Relaxed structures from a DFT study of Ga on As's site at the As core of the perfect 60° dislocation in GaAs (F-43m)

They can include metastable forms and reference structures, such as a clean host or a free molecule. Learned potentials proposed many of the starting structures, and made any amorphous part.

The defect in the dipole's cell (As287Ga289), relaxed in r2SCAN:
576
Lattice="18.9511 -19.7375 -0.8986 22.6495 19.7375 0.508 0 0 16.0337" pbc="T T T"
As 24.821 -0.432 -0.22
As 23.014 -3.707 0.018
Ga 18.337 -2.877 0.003
Ga 25.319 -2.869 0.021
Ga 23.179 -6.171 0.145
As 16.101 -3.747 0.086
As 20.647 -16.861 0.208
Ga 23.027 -16.024 0.209
As 23.191 -13.557 0.237
As 25.607 -10.269 0.236
Ga 20.928 -9.452 0.222
As 20.873 -6.991 0.163
As 27.957 -6.914 0.212
Ga 16.265 -6.19 0.218
As 30.335 -3.431 0.194
Ga 11.613 -2.969 0.239
Ga 16.128 -16.042 0.265
As 16.281 -13.59 0.322
Ga 25.553 -12.76 0.259
Ga 18.583 -12.742 0.263
As 18.625 -10.285 0.262
Ga 27.951 -9.432 0.279
Ga 30.298 -5.986 0.277
Ga 14.078 -9.501 0.381
As 14.023 -7.086 0.378
As 11.789 -10.296 0.505
Ga 32.876 -2.736 0.496
Ga 9.462 -6.367 0.607
As 7.153 -7.062 0.712
As 9.466 -3.988 0.717
As 40.425 -0.439 0.662
As 33.503 -0.317 0.737
Ga 35.915 0.445 0.693
As 36.464 2.866 0.835
Ga 5.165 -2.858 0.871
Ga 1.195 0.442 1.048
Ga 32.139 3.967 1.006
Ga 34.447 7.038 0.957
As 5.712 -0.434 1.08
Ga 8.134 0.375 1.097
As 8.834 2.771 1.144
As 29.903 3.108 1.143
As 32.133 6.354 1.057
Ga 27.561 7.069 1.239
Ga 29.809 10.271 1.157
Ga 11.377 3.515 1.307
As 11.316 6.044 1.274
Ga 13.663 6.946 1.339
As 13.66 9.462 1.284
As 27.518 9.488 1.254
Ga 25.329 13.588 1.338
Ga 25.444 3.742 1.416
As 18.411 6.163 1.415
As 25.312 6.185 1.355
Ga 20.716 6.988 1.409
As 20.671 9.449 1.379
Ga 16.006 10.283 1.355
Ga 22.975 10.282 1.352
As 23.026 12.739 1.379
As 16.064 12.769 1.358
Ga 18.425 13.561 1.399
As 25.497 16.041 1.418
As 16.263 2.853 1.481
As 23.21 2.861 1.511
Ga 18.565 3.696 1.504
As 18.619 16.024 1.458
Ga 20.995 16.863 1.465
As 14.424 -0.514 1.571
Ga 16.66 0.397 1.675
Ga 23.621 0.423 1.743
As 21.367 -0.439 1.765
As 28.27 -0.356 1.78
As 19.518 -3.715 2.028
Ga 21.793 -2.88 1.993
As 26.602 -3.654 2.07
Ga 14.901 -2.923 2.053
Ga 28.947 -2.768 2.126
Ga 30.267 0.903 2.067
Ga 19.541 -16.023 2.221
Ga 22.042 -12.733 2.242
As 22.094 -10.267 2.229
Ga 24.424 -9.451 2.23
As 17.42 -7.011 2.222
As 24.388 -6.975 2.166
Ga 19.697 -6.17 2.158
Ga 26.714 -6.133 2.193
As 17.205 -16.888 2.256
As 19.713 -13.565 2.26
Ga 15.187 -12.74 2.34
As 29.117 -10.303 2.306
Ga 17.485 -9.458 2.27
As 31.475 -6.879 2.314
As 12.698 -3.817 2.276
As 15.207 -10.309 2.368
Ga 12.856 -6.234 2.365
Ga 10.64 -9.516 2.528
Ga 33.853 -6.117 2.458
As 34.013 -3.633 2.507
As 10.609 -7.117 2.581
Ga 36.451 -2.861 2.57
Ga 6.076 -6.211 2.743
As 36.97 -0.432 2.686
Ga 39.355 0.417 2.677
As 6.164 -3.778 2.844
Ga 8.471 -3.11 2.765
Ga 32.569 0.73 2.784
Ga 35.465 3.787 2.859
As 35.543 6.208 2.939
As 2.269 -0.416 3.046
As 33.174 3.084 2.979
As 9.084 -0.74 3.063
Ga 4.647 0.435 3.079
As 5.21 2.864 3.108
Ga 7.658 3.63 3.146
Ga 30.998 7.116 3.084
As 30.966 9.517 3.139
Ga 28.761 3.904 3.165
As 7.762 6.121 3.171
As 28.72 6.31 3.226
As 12.678 2.724 3.341
Ga 10.136 6.911 3.257
As 24.114 9.456 3.348
Ga 12.488 10.33 3.268
Ga 26.395 10.305 3.275
As 26.426 12.74 3.323
As 26.598 2.915 3.426
Ga 14.998 3.652 3.442
As 14.883 6.136 3.367
As 21.884 6.162 3.417
Ga 17.212 6.975 3.405
Ga 24.163 7.008 3.363
As 17.181 9.451 3.367
Ga 19.51 10.268 3.383
As 19.571 12.732 3.399
Ga 21.9 13.564 3.394
Ga 24.429 16.888 3.439
Ga 13.18 0.256 3.485
As 19.768 2.862 3.533
Ga 22.041 3.706 3.5
As 22.095 16.021 3.459
As 17.89 -0.439 3.727
Ga 20.152 0.413 3.724
Ga 27.041 0.5 3.732
As 24.821 -0.431 3.79
As 23.014 -3.706 4.026
Ga 18.321 -2.876 4.002
Ga 25.319 -2.867 4.029
As 16.08 -3.746 4.078
As 20.651 -16.861 4.216
Ga 23.031 -16.026 4.216
As 23.193 -13.558 4.246
As 25.608 -10.273 4.246
Ga 20.929 -9.45 4.229
As 20.874 -6.99 4.17
As 27.956 -6.915 4.222
Ga 16.259 -6.188 4.221
Ga 23.179 -6.169 4.153
As 30.334 -3.432 4.202
Ga 16.127 -16.042 4.271
As 16.282 -13.591 4.327
Ga 25.556 -12.765 4.27
Ga 18.582 -12.739 4.269
As 18.626 -10.283 4.269
Ga 27.952 -9.433 4.291
Ga 30.298 -5.987 4.287
Ga 14.067 -9.474 4.372
As 14.001 -7.049 4.356
Ga 11.657 -3.037 4.357
As 11.162 -0.658 4.383
As 11.785 -10.286 4.51
Ga 32.873 -2.736 4.504
Ga 9.475 -6.365 4.618
As 7.163 -7.049 4.725
As 9.476 -3.981 4.741
As 40.43 -0.44 4.671
As 33.499 -0.317 4.744
Ga 35.909 0.445 4.698
As 36.463 2.866 4.843
Ga 5.177 -2.861 4.875
Ga 32.141 3.97 5.014
Ga 34.447 7.045 4.963
As 5.733 -0.446 5.071
Ga 8.17 0.327 5.06
Ga 1.204 0.44 5.057
As 32.134 6.358 5.065
As 8.835 2.745 5.152
As 29.905 3.11 5.151
Ga 27.564 7.075 5.248
Ga 29.817 10.281 5.166
Ga 11.363 3.461 5.301
As 11.318 6.011 5.276
Ga 13.654 6.931 5.348
As 13.657 9.452 5.292
As 27.524 9.495 5.263
Ga 25.333 13.587 5.344
Ga 25.445 3.744 5.424
As 18.407 6.157 5.424
As 25.315 6.189 5.363
Ga 20.713 6.985 5.416
As 20.67 9.446 5.387
Ga 16.002 10.276 5.363
Ga 22.975 10.281 5.359
As 23.029 12.738 5.387
As 16.062 12.763 5.366
Ga 18.423 13.558 5.407
As 25.507 16.039 5.423
As 16.255 2.841 5.489
As 23.21 2.862 5.52
Ga 18.557 3.691 5.511
As 18.62 16.021 5.467
Ga 20.996 16.862 5.474
As 14.448 -0.532 5.608
Ga 16.681 0.391 5.694
Ga 23.613 0.423 5.749
As 21.356 -0.438 5.77
As 28.274 -0.355 5.786
As 19.511 -3.714 6.028
Ga 21.787 -2.879 5.997
As 26.603 -3.652 6.077
Ga 14.933 -2.931 6.079
Ga 28.947 -2.767 6.135
Ga 30.269 0.905 6.077
Ga 19.539 -16.021 6.225
Ga 22.041 -12.73 6.247
As 22.094 -10.265 6.235
Ga 24.423 -9.45 6.236
As 17.416 -7.009 6.225
As 24.389 -6.974 6.172
Ga 19.694 -6.169 6.163
Ga 26.714 -6.131 6.2
As 17.205 -16.891 6.26
As 19.712 -13.562 6.265
Ga 15.185 -12.735 6.34
As 29.118 -10.317 6.313
Ga 17.483 -9.457 6.276
As 31.473 -6.884 6.321
As 15.202 -10.302 6.357
Ga 12.873 -6.276 6.389
As 12.75 -3.864 6.357
Ga 10.64 -9.52 6.54
Ga 33.851 -6.121 6.465
As 34.01 -3.636 6.514
As 10.612 -7.121 6.597
Ga 36.446 -2.863 6.575
As 36.963 -0.433 6.69
Ga 39.344 0.417 6.676
Ga 6.077 -6.209 6.756
Ga 8.468 -3.094 6.796
Ga 32.571 0.732 6.793
As 6.163 -3.776 6.857
Ga 35.466 3.789 6.866
As 35.542 6.211 6.945
As 33.175 3.086 6.986
As 9.067 -0.728 7.119
As 2.288 -0.417 7.051
Ga 4.679 0.428 7.08
As 5.211 2.86 7.116
Ga 30.999 7.115 7.093
As 30.966 9.516 7.149
Ga 7.659 3.608 7.155
Ga 28.762 3.904 7.173
As 7.764 6.105 7.179
As 28.72 6.311 7.234
Ga 10.141 6.889 7.26
Ga 12.486 10.322 7.275
Ga 26.396 10.305 7.284
As 26.427 12.741 7.332
As 12.67 2.707 7.35
As 26.599 2.915 7.434
As 14.879 6.125 7.375
As 21.883 6.161 7.425
Ga 17.207 6.969 7.415
Ga 24.162 7.008 7.371
As 17.179 9.446 7.375
As 24.114 9.456 7.356
Ga 19.509 10.265 7.391
As 19.571 12.73 7.407
Ga 21.902 13.564 7.401
Ga 24.438 16.888 7.444
Ga 13.156 0.242 7.504
As 19.764 2.86 7.541
Ga 14.991 3.639 7.452
Ga 22.039 3.705 7.508
As 22.1 16.021 7.466
As 17.891 -0.444 7.748
Ga 20.153 0.413 7.737
Ga 27.042 0.5 7.737
As 24.823 -0.431 7.793
As 23.012 -3.706 8.03
Ga 18.335 -2.881 8.015
Ga 25.318 -2.867 8.036
As 16.098 -3.751 8.103
As 20.645 -16.86 8.219
Ga 23.025 -16.02 8.218
As 23.19 -13.554 8.25
Ga 20.928 -9.451 8.235
As 20.873 -6.99 8.175
As 27.956 -6.916 8.228
Ga 16.268 -6.194 8.233
Ga 23.179 -6.169 8.159
As 30.335 -3.432 8.21
Ga 16.128 -16.044 8.275
As 16.283 -13.593 8.327
Ga 25.554 -12.764 8.272
Ga 18.583 -12.741 8.276
As 18.625 -10.284 8.275
As 25.607 -10.272 8.25
Ga 27.952 -9.434 8.294
Ga 30.298 -5.987 8.293
Ga 14.077 -9.504 8.379
As 14.022 -7.086 8.366
Ga 11.65 -3.051 8.392
As 11.152 -0.676 8.433
As 11.786 -10.292 8.519
Ga 32.874 -2.736 8.512
Ga 9.475 -6.373 8.634
As 7.162 -7.053 8.736
As 40.415 -0.44 8.668
Ga 35.913 0.445 8.707
As 9.469 -3.989 8.763
As 33.502 -0.317 8.753
As 36.464 2.866 8.849
Ga 5.176 -2.86 8.892
Ga 1.18 0.444 9.043
Ga 32.14 3.967 9.022
Ga 34.446 7.04 8.971
As 5.73 -0.446 9.098
Ga 8.181 0.317 9.134
As 32.133 6.355 9.073
As 8.83 2.739 9.177
As 29.904 3.108 9.158
Ga 29.816 10.277 9.176
Ga 11.357 3.441 9.317
As 11.318 5.998 9.288
Ga 27.564 7.074 9.256
As 13.656 9.446 9.3
As 27.524 9.493 9.271
Ga 25.446 3.744 9.432
As 18.404 6.152 9.433
As 25.315 6.188 9.371
Ga 13.651 6.924 9.356
Ga 20.71 6.983 9.424
As 20.668 9.444 9.395
Ga 16 10.273 9.37
Ga 22.973 10.28 9.367
As 23.027 12.736 9.395
As 16.06 12.761 9.373
Ga 18.42 13.557 9.413
Ga 25.332 13.586 9.353
As 25.506 16.038 9.433
As 16.249 2.832 9.5
As 23.212 2.862 9.526
Ga 18.553 3.686 9.521
As 18.615 16.02 9.471
Ga 20.989 16.861 9.474
As 14.422 -0.54 9.652
Ga 16.664 0.381 9.71
As 21.37 -0.439 9.774
As 28.271 -0.356 9.794
Ga 23.623 0.423 9.755
As 19.521 -3.717 10.04
Ga 21.795 -2.881 10.006
As 26.602 -3.654 10.084
Ga 14.94 -2.935 10.1
Ga 28.946 -2.768 10.142
Ga 30.268 0.902 10.084
Ga 19.539 -16.024 10.233
As 22.093 -10.266 10.243
Ga 24.422 -9.451 10.243
As 17.424 -7.013 10.236
As 24.387 -6.974 10.18
Ga 19.701 -6.171 10.172
Ga 26.713 -6.133 10.207
As 17.204 -16.887 10.269
As 19.712 -13.564 10.274
Ga 15.191 -12.753 10.346
Ga 22.04 -12.732 10.256
As 29.117 -10.311 10.317
Ga 17.487 -9.462 10.285
As 31.474 -6.881 10.328
As 12.775 -3.921 10.346
As 15.213 -10.325 10.362
Ga 12.883 -6.326 10.388
Ga 10.639 -9.531 10.55
Ga 33.852 -6.118 10.472
As 34.012 -3.634 10.522
As 10.61 -7.133 10.611
Ga 36.449 -2.861 10.584
As 36.97 -0.432 10.7
Ga 39.354 0.419 10.689
Ga 6.076 -6.213 10.767
Ga 8.474 -3.106 10.828
Ga 32.571 0.729 10.8
As 6.166 -3.78 10.87
Ga 35.466 3.785 10.874
As 2.232 -0.415 11.041
Ga 4.589 0.447 11.048
As 33.174 3.083 10.994
As 35.543 6.206 10.953
As 5.198 2.866 11.117
Ga 30.997 7.109 11.101
As 9.058 -0.742 11.221
Ga 7.65 3.626 11.166
Ga 28.761 3.9 11.181
As 7.758 6.118 11.183
As 28.718 6.307 11.242
As 30.964 9.508 11.157
Ga 10.136 6.899 11.261
Ga 12.486 10.326 11.281
Ga 26.395 10.304 11.292
As 26.426 12.74 11.341
As 12.663 2.696 11.381
As 26.597 2.913 11.442
As 14.877 6.121 11.384
As 21.885 6.162 11.432
Ga 17.206 6.967 11.424
Ga 24.163 7.008 11.379
As 17.177 9.444 11.383
As 24.113 9.456 11.363
Ga 19.507 10.263 11.399
As 19.566 12.728 11.414
Ga 21.895 13.561 11.407
Ga 24.416 16.885 11.443
As 19.77 2.861 11.548
Ga 14.992 3.634 11.469
Ga 22.042 3.707 11.515
As 22.085 16.019 11.469
Ga 13.234 0.258 11.62
As 17.918 -0.444 11.743
Ga 20.172 0.414 11.737
Ga 27.042 0.498 11.747
As 24.822 -0.432 11.804
As 23.014 -3.707 12.042
Ga 18.342 -2.88 12.024
Ga 25.319 -2.868 12.045
As 16.105 -3.75 12.117
As 20.646 -16.86 12.231
Ga 23.025 -16.025 12.228
Ga 20.928 -9.452 12.246
As 20.873 -6.991 12.187
As 27.956 -6.915 12.236
Ga 16.271 -6.197 12.241
Ga 23.179 -6.171 12.169
As 30.335 -3.431 12.218
Ga 16.128 -16.042 12.289
As 16.281 -13.59 12.344
As 23.19 -13.557 12.261
Ga 25.552 -12.76 12.281
Ga 18.582 -12.742 12.286
As 18.625 -10.286 12.287
As 25.606 -10.27 12.259
Ga 27.951 -9.433 12.302
Ga 30.298 -5.987 12.301
Ga 14.087 -9.532 12.381
As 14.04 -7.123 12.361
Ga 11.694 -3.212 12.4
As 11.789 -10.3 12.528
Ga 32.875 -2.736 12.52
As 11.24 -0.831 12.455
As 7.154 -7.067 12.746
Ga 9.468 -6.392 12.652
As 40.424 -0.438 12.686
Ga 35.914 0.445 12.716
As 9.459 -4.011 12.793
As 33.502 -0.317 12.761
Ga 5.142 -2.863 12.884
As 36.464 2.866 12.859
As 5.606 -0.43 13.049
Ga 32.14 3.964 13.03
Ga 34.446 7.035 12.98
Ga 7.976 0.344 13.103
Ga 1.195 0.442 13.071
As 32.132 6.351 13.081
As 8.801 2.734 13.174
As 29.904 3.105 13.167
Ga 29.811 10.266 13.184
Ga 11.352 3.478 13.329
As 11.312 6.021 13.29
Ga 27.561 7.069 13.264
As 13.657 9.456 13.306
As 27.518 9.487 13.28
Ga 25.444 3.741 13.44
As 18.41 6.161 13.441
As 25.312 6.185 13.379
Ga 13.656 6.937 13.362
Ga 20.715 6.987 13.431
As 20.669 9.447 13.403
Ga 16.003 10.279 13.377
Ga 22.973 10.28 13.374
As 23.021 12.736 13.401
As 16.062 12.766 13.381
Ga 18.423 13.56 13.422
Ga 25.323 13.585 13.358
As 25.48 16.037 13.432
As 16.264 2.842 13.51
As 23.21 2.86 13.535
Ga 18.562 3.695 13.526
As 18.618 16.023 13.482
Ga 20.993 16.863 13.488
As 14.493 -0.498 13.711
Ga 16.723 0.39 13.707
As 21.365 -0.439 13.788
As 28.271 -0.357 13.804
Ga 23.62 0.422 13.766
Ga 21.795 -2.881 14.017
As 19.52 -3.715 14.053
As 26.602 -3.654 14.094
Ga 14.93 -2.926 14.099
Ga 30.269 0.901 14.094
Ga 19.54 -16.023 14.245
As 17.42 -7.013 14.249
As 24.388 -6.974 14.19
Ga 19.698 -6.17 14.183
Ga 26.714 -6.133 14.216
Ga 28.947 -2.769 14.151
As 17.204 -16.888 14.281
As 19.712 -13.565 14.284
Ga 22.041 -12.733 14.266
As 22.093 -10.267 14.253
As 29.117 -10.307 14.327
Ga 17.485 -9.461 14.296
Ga 24.422 -9.45 14.253
As 31.474 -6.88 14.337
Ga 15.188 -12.741 14.365
As 15.206 -10.31 14.39
Ga 12.91 -6.376 14.386
As 12.811 -3.994 14.378
Ga 33.853 -6.117 14.482
As 34.013 -3.634 14.531
Ga 10.637 -9.536 14.558
As 10.621 -7.143 14.619
Ga 36.45 -2.861 14.594
As 36.969 -0.432 14.71
Ga 39.352 0.418 14.7
Ga 6.051 -6.233 14.769
Ga 8.384 -3.1 14.825
Ga 32.572 0.73 14.81
As 6.102 -3.806 14.863
Ga 35.466 3.786 14.884
As 33.174 3.084 15.004
As 35.543 6.207 14.964
Ga 11.163 -0.83 15.149
As 8.79 -0.704 15.092
As 2.266 -0.415 15.073
Ga 4.643 0.441 15.105
As 5.204 2.868 15.133
Ga 30.996 7.106 15.109
Ga 7.649 3.63 15.164
Ga 28.76 3.899 15.189
As 7.758 6.122 15.194
As 30.962 9.504 15.166
As 28.717 6.305 15.251
Ga 10.134 6.905 15.271
Ga 12.487 10.328 15.29
Ga 26.386 10.294 15.3
As 26.406 12.727 15.347
As 12.708 2.839 15.383
As 14.903 6.175 15.39
As 21.882 6.16 15.442
Ga 17.227 6.999 15.431
Ga 24.16 7.004 15.388
As 17.19 9.469 15.392
As 24.106 9.45 15.372
Ga 19.518 10.278 15.408
As 19.574 12.74 15.424
Ga 21.902 13.568 15.418
As 26.596 2.912 15.451
Ga 15.035 3.702 15.474
Ga 22.041 3.705 15.524
As 22.094 16.024 15.483
Ga 24.428 16.889 15.462
Ga 13.144 0.398 15.573
As 19.769 2.861 15.557
As 17.912 -0.44 15.768
Ga 20.168 0.415 15.756
Ga 27.041 0.497 15.756
